harmonic transition-state theory on rev-vdW-DF2 run on dissociation of adsorbed AlH(CH3)I into AlH(CH3)* and I* on Al-terminated θ-CuAl2(001) (remark: this method missed its lab check on barriers; an earlier saddle may be higher) finished: log10 of the forward rate constant in s⁻¹ (200 °C) = 10.9, log10 of the forward rate constant in s⁻¹ (300 °C) = 11.2, log10 of the forward rate constant in s⁻¹ (400 °C) = 11.3, log10 of the backward rate constant in s⁻¹ (300 °C, per site at unit coverages) = 11.7, log10 of the reaction probability per collision from the gas (300 °C) = 0.0
harmonic transition-state theory on r2SCAN+rVV10//rev-vdW-DF2 run on reaction Rh(acac)(cod)* + H* → Rh(cod)* + Hacac* on Rh(111) precovered with 10.2 H per nm², 1.57 nm² cell, Hacac: acetylacetone (enol), acac: acetylacetonate, cod: 1,5-cyclooctadiene (remark: the same calculation in rev-vdW-DF2 missed its lab check on clean surfaces' barriers; the barrier may be too low, as DFT didn't follow the whole path; DFT didn't follow the whole path; the slab's lower magnetic state isn't used; may be too fast, as any rise to the separated fragments isn't counted) finished: log10 of the forward rate constant in s⁻¹ (200 °C, per site at unit coverages) = -0.8, log10 of the forward rate constant in s⁻¹ (300 °C, per site at unit coverages) = 1.9, log10 of the forward rate constant in s⁻¹ (400 °C, per site at unit coverages) = 3.8
harmonic transition-state theory on rev-vdW-DF2 run on HCOOH* dissociation to COOH* + H* on F/Mo(110) with 7.1 F atoms/nm², periodic surface cell of 1.12 square nanometres (remark: this method missed its lab check on clean surfaces' barriers; the layer rearranges into a higher form than its reference, and a lower one may exist; the barrier may be too high, as the path starts above the reactants' lowest state) finished: log10 of the forward rate constant in s⁻¹ (200 °C) = 9.0, log10 of the forward rate constant in s⁻¹ (300 °C) = 9.8, log10 of the forward rate constant in s⁻¹ (400 °C) = 10.4
harmonic transition-state theory on optB88-vdW//rev-vdW-DF2 run on splitting of surface-bound C2H2 into 2 surface-bound CH fragments on silicon-terminated Mo5Si3(110) (remark: the same calculation in rev-vdW-DF2 missed its lab check on barriers) finished: log10 of the forward rate constant in s⁻¹ (200 °C) = -3.4, log10 of the forward rate constant in s⁻¹ (300 °C) = -0.5, log10 of the forward rate constant in s⁻¹ (400 °C) = 1.6, log10 of the backward rate constant in s⁻¹ (300 °C, per site at unit coverages) = -0.4, log10 of the reaction probability per collision from the gas (300 °C) = 0.0
harmonic transition-state theory on optB88-vdW//rev-vdW-DF2 run on *HCOOH → *COOH + *H over Ir(111) (remark: the same calculation in rev-vdW-DF2 missed its lab check on barriers) finished: log10 of the forward rate constant in s⁻¹ (200 °C) = 5.3, log10 of the forward rate constant in s⁻¹ (300 °C) = 6.5, log10 of the forward rate constant in s⁻¹ (400 °C) = 7.3, log10 of the backward rate constant in s⁻¹ (300 °C, per site at unit coverages) = 0.8, log10 of the reaction probability per collision from the gas (300 °C) = -3.8
harmonic transition-state theory on RPBE//rev-vdW-DF2 run on the reaction N2* → 2 N* on Ru(0001) finished: log10 of the forward rate constant in s⁻¹ (200 °C) = -6.5, log10 of the forward rate constant in s⁻¹ (300 °C) = -3.2, log10 of the forward rate constant in s⁻¹ (400 °C) = -0.9, log10 of the backward rate constant in s⁻¹ (300 °C, per site at unit coverages) = -12.4, log10 of the reaction probability per collision from the gas (300 °C) = -16.3
harmonic transition-state theory on rev-vdW-DF2 run on the reaction AlH(CH3)2F* → AlH(CH3)F* + CH3* on Al-terminated Al3Ti(110) (remark: this method missed its lab check on barriers) finished: log10 of the forward rate constant in s⁻¹ (200 °C) = 8.8, log10 of the forward rate constant in s⁻¹ (300 °C) = 9.2, log10 of the forward rate constant in s⁻¹ (400 °C) = 9.5, log10 of the backward rate constant in s⁻¹ (300 °C, per site at unit coverages) = 8.7
harmonic transition-state theory on RPBE//rev-vdW-DF2 run on the reaction SiF2CH3* → CH3* + SiF2* on Ni-terminated δ-Ni2Si(100) (axes b < a < c) (remark: no saddle was found on the path) finished: log10 of the forward rate constant in s⁻¹ (200 °C) = 8.0, log10 of the forward rate constant in s⁻¹ (300 °C) = 9.1, log10 of the forward rate constant in s⁻¹ (400 °C) = 9.8, log10 of the backward rate constant in s⁻¹ (300 °C, per site at unit coverages) = 12.7
harmonic transition-state theory on optB88-vdW//rev-vdW-DF2 run on reaction Al(C2H5)3* → Al(C2H5)2* + C2H5* on Al/Ni-terminated NiAl(110) precovered with 3.0 (Cp) per nm², periodic surface cell of 1.64 square nanometres (remark: the same calculation in rev-vdW-DF2 missed its lab check on clean surfaces' barriers; may be too fast, as any rise to the separated fragments isn't counted) finished: log10 of the forward rate constant in s⁻¹ (200 °C) = -4.5, log10 of the forward rate constant in s⁻¹ (300 °C) = -1.9, log10 of the forward rate constant in s⁻¹ (400 °C) = 0.0, log10 of the reaction probability per collision from the gas (300 °C, if the layer doesn't block it) = -10.7
harmonic transition-state theory on RPBE//rev-vdW-DF2 run on *HN(CH3)2 → *N(CH3)2 + *H on the Hf/N-terminated HfN(100) facet (remark: the program warned about an electronic state) finished: log10 of the forward rate constant in s⁻¹ (200 °C) = 4.3, log10 of the forward rate constant in s⁻¹ (300 °C) = 5.9, log10 of the forward rate constant in s⁻¹ (400 °C) = 7.0, log10 of the backward rate constant in s⁻¹ (300 °C, per site at unit coverages) = -3.1, log10 of the reaction probability per collision from the gas (300 °C) = -8.4
harmonic transition-state theory on rev-vdW-DF2 run on SiH2Br* → SiHBr* + H* on the Mo/Si-terminated (110) surface of tetragonal MoSi2 (remark: this method missed its lab check on barriers; a lower path, on which other bonds change too, may exist; further bonds break past the saddle) finished: log10 of the forward rate constant in s⁻¹ (200 °C) = 7.7, log10 of the forward rate constant in s⁻¹ (300 °C) = 8.6, log10 of the forward rate constant in s⁻¹ (400 °C) = 9.1, log10 of the backward rate constant in s⁻¹ (300 °C, per site at unit coverages) = 8.3
harmonic transition-state theory on RPBE//rev-vdW-DF2 run on the reaction cyclo[CH2CH2CH2CH2CH2CH]* → cyclo[CH2CH2CH2CH2CHCH]* + H* on Ru/Si-terminated CsCl-type RuSi(110) finished: log10 of the forward rate constant in s⁻¹ (200 °C) = 4.5, log10 of the forward rate constant in s⁻¹ (300 °C) = 6.2, log10 of the forward rate constant in s⁻¹ (400 °C) = 7.3, log10 of the backward rate constant in s⁻¹ (300 °C, per site at unit coverages) = 5.7